First-principles data

[rev-vdW-DF2//r²SCAN+rVV10] α-quartz SiO2 (10-10) slab, vicinal silanol coverage 7.6 nm⁻², etch step (*O)3SiF + Cl2(g) → (*O)2SiClF + *OCl (Cl2 breaking the Si-O back bond), 1.31 nm² cell (remark: r2SCAN+rVV10 missed its lab check on barriers; a lower path may exist; the reference surface relaxed to a lower form): activation energy from the adsorbed state = 3.60 eV, transition-state energy minus the sum of the isolated reactant energies = 3.27 eV, Ea,rev = 0.88 eV, overall barrier height (largest energy of any state relative to any preceding state) = 3.60 eV